r2SCAN+U gives MnSr₂Si₂O₇ melilite a magnitude of the Mn quadrupole coupling constant of 27.9 MHz, a frequency of the uppermost Mn NQR line of 8.37 MHz, a V_zz at the Si nucleus of 3.61 ×10²¹ V/m² and a Si quadrupolar asymmetry parameter η_Q of 0.85. r²SCAN gives CrMnCo2 in I4/mmm a magnitude of the Mn quadrupole coupling constant of 15.7 MHz, a frequency of the uppermost Mn NQR line of 4.71 MHz, a V_zz at the Co nucleus of -1.18 ×10²¹ V/m², a Co quadrupolar asymmetry parameter η_Q of 0.47, a magnitude of the Co quadrupole coupling constant of 12.0 MHz and a frequency of the uppermost Co NQR line of 2.51 MHz. r²SCAN gives PtRuNiU in Pmmm a magnitude of the Ru quadrupole coupling constant of 125 MHz and a frequency of the uppermost Ru NQR line of 36.6 MHz. r²SCAN gives RuNiLaAs₂ in P4/nmm a magnitude of the Ni quadrupole coupling constant of 3.43 MHz, a frequency of the uppermost Ni NQR line of 1.72 MHz, a V_zz at the Ru nucleus of -0.48 ×10²¹ V/m², a Ru quadrupolar asymmetry parameter η_Q of 0.00, a magnitude of the Ru quadrupole coupling constant of 5.38 MHz and a frequency of the uppermost Ru NQR line of 1.61 MHz. r2SCAN+rVV10 predicts that BaCuS3 in P21 has a magnitude of the Cu quadrupole coupling constant of 24.4 MHz and a frequency of the uppermost Cu NQR line of 12.2 MHz. r²SCAN gives Co₂NbB₄ in Immm a magnitude of the Co quadrupole coupling constant of 17.5 MHz and a frequency of the uppermost Co NQR line of 3.41 MHz. r2SCAN+rVV10 gives MnLu₂Se₄ spinel a magnitude of the Mn quadrupole coupling constant of 0.058 MHz, a frequency of the uppermost Mn NQR line of 0.017 MHz, a V_zz at the Se nucleus of 7.45 ×10²¹ V/m² and a Se quadrupolar asymmetry parameter η_Q of 0.00. r²SCAN predicts that Mo₃WVNb in P2₁/m has a magnitude of the V quadrupole coupling constant of 0.708 MHz, a frequency of the uppermost V NQR line of 0.150 MHz, a V_zz at the W nucleus of 1.71 ×10²¹ V/m² and a W quadrupolar asymmetry parameter η_Q of 0.77. r2SCAN+rVV10 predicts that GaNiSrBa in R3m has a magnitude of the Sr quadrupole coupling constant of 12.7 MHz, a frequency of the uppermost Sr NQR line of 2.12 MHz, a V_zz at the Ni nucleus of 3.41 ×10²¹ V/m², a Ni quadrupolar asymmetry parameter η_Q of 0.00, a magnitude of the Ni quadrupole coupling constant of 13.3 MHz and a frequency of the uppermost Ni NQR line of 6.67 MHz. r²SCAN predicts that ZnCuMg₆ in I4/mmm has a magnitude of the Zn quadrupole coupling constant of 2.87 MHz and a frequency of the uppermost Zn NQR line of 0.860 MHz. r²SCAN gives Ni₂CaAsN in Cmcm a magnitude of the Ni quadrupole coupling constant of 11.4 MHz, a frequency of the uppermost Ni NQR line of 6.19 MHz, a V_zz at the As nucleus of 0.46 ×10²¹ V/m², an As quadrupolar asymmetry parameter η_Q of 0.90, a magnitude of the As quadrupole coupling constant of 3.47 MHz and a frequency of the uppermost As NQR line of 1.95 MHz. r2SCAN+rVV10 gives BiBaAs in C2/m a magnitude of the Bi quadrupole coupling constant of 488 MHz, a frequency of the uppermost Bi NQR line of 77.8 MHz, a V_zz at the As nucleus of 32.4 ×10²¹ V/m², an As quadrupolar asymmetry parameter η_Q of 0.14, a magnitude of the As quadrupole coupling constant of 244 MHz and a frequency of the uppermost As NQR line of 122 MHz. r²SCAN predicts that La6Ni6P17 in I-43m has a magnitude of the Ni quadrupole coupling constant of 14.2 MHz and a frequency of the uppermost Ni NQR line of 7.08 MHz. r²SCAN gives SrMgIn2Ga in I-4m2 a magnitude of the Mg quadrupole coupling constant of 6.38 MHz, a frequency of the uppermost Mg NQR line of 1.91 MHz, a V_zz at the In nucleus of 4.97 ×10²¹ V/m², an In quadrupolar asymmetry parameter η_Q of 0.88, a magnitude of the In quadrupole coupling constant of 92.8 MHz and a frequency of the uppermost In NQR line of 14.4 MHz. r2SCAN+U predicts that Cu2ZnO3 in Pmmn has a magnitude of the Zn quadrupole coupling constant of 13.3 MHz and a frequency of the uppermost Zn NQR line of 3.97 MHz. r²SCAN gives Zn6Ga2Al in P-1 a magnitude of the Al quadrupole coupling constant of 2.92 MHz and a frequency of the uppermost Al NQR line of 0.779 MHz.